compound; symmetry; case; method; remark; surface energy [J/m2]
Mg2Si5N8(110); Cc; -; r²SCAN; -; 2.11
CrRh3; P63/mmc; (20-21) surface; r²SCAN; -; 2.41
Bi3NaSe4(221); Pm-3m; -; r2SCAN+rVV10; -; 0.16
ReTiO4(101); P2/c; -; r2SCAN+rVV10; -; 1.66
Pr2FeAlN4; P21/m; (101) surface; r²SCAN; -; 1.30
Ba2Sn; Fm-3m; (211) surface; r²SCAN; -; 0.51
akimotoite (MgSiO3); R-3; (0001)-oriented surface; r²SCAN; -; 1.22
AuCuZr2Hf2(001); P4/mmm; -; r²SCAN; -; 1.45
MoTe3O9(0001); R-3; -; r2SCAN+rVV10; -; 0.27
MnNdB4(210); Pbam; -; r²SCAN; -; 2.52
CdSiP2 chalcopyrite(103); -; -; r²SCAN; -; 0.94
wurtzite AlP(21-30); P63mc; -; r2SCAN+rVV10; -; 1.08
PdBaF6(11-20); R-3m; -; r²SCAN; -; 0.28
VAg3Se4(100); P-43m; -; r²SCAN; -; 0.30
RuNiLaP2(103); I-4m2; -; r²SCAN; -; 0.98
FeMo8Ta(121); P4/m; -; r²SCAN; -; 2.93
SnCo2Zr2Te(110); I-42d; treated as non-magnetic; r2SCAN+rVV10; -; 2.04
LiTe3(110); Im-3m; -; r2SCAN+rVV10; -; 0.45
Ta2Hf4C5(01-18); R-3m; -; r2SCAN+D4; -; 2.58
Hf2ScN3(10-12); P-3m1; -; r²SCAN; -; 1.64
PbLi2Se3(201); Cmc21; -; r2SCAN+rVV10; -; 0.37
BiSbAsTe3SI; R3m; (0001) surface; r2SCAN+rVV10; -; 0.14
Mg12La(112); I4/mmm; -; r²SCAN; -; 0.84
SnONH; Pnma; (001) surface; r2SCAN+rVV10; -; 1.44
Cr2FeTe4(20-1); C2/m; -; r²SCAN; -; 0.29
WNb2Zr(210); Fm-3m; -; PBEsol; -; 2.42
CuAg3Si2Te6(-213); P1; -; r2SCAN+rVV10; -; 0.38
FeMn5As4(101); P-4m2; -; r²SCAN; -; 0.71
PtTe; R-3m; (0001) surface; r2SCAN+rVV10; -; 0.32
Ca2Mg2Cu6Zn9; R-3m; (01-12) surface; r²SCAN; perhaps lowered by a distortion; 1.08
Cs2Ge2Te5; P213; (111) surface; r2SCAN+rVV10; may be polar; 0.23
In2SrO4(100); Fd-3m; -; r²SCAN; -; 0.91